{"compound": "4H-cadmium(II) iodide", "space_group": "P6₃mc", "system": "two-dimensional crystal, 1 layer thick", "method": "PBEsol+D3(BJ)", "mean electron effective mass [electron masses]": 0.47}
{"compound": "kawazulite (Bi₂Te₂Se)", "method": "vdW-DF2", "mean electron effective mass [electron masses]": 0.09}
{"compound": "Na2SbPN4", "space_group": "I-4", "method": "PBEsol", "mean electron effective mass [electron masses]": 0.40}
{"compound": "Hg₃Mg₃Se₅S", "space_group": "P31m", "method": "LDA", "remark": "doubtful: the gap is so narrow that the bands may be inverted", "mean electron effective mass [electron masses]": 0.04}